DFT results

1. a regular C-C bond near the interface of SiO2 on the polar faces of 4H-SiC (model 4), 1.1 Å into the 4H-SiC from interface 1, the Si face, (0001), of 4H-SiC against SiO2, at a site bonded to 1 C + 3 Si: HISS (remark: one site in one model; the defect moves or rebonds away from this site; the same calculation in HSE06 missed its lab check) transition level above valence band of 4H-SiC (+2/0) 0.29 eV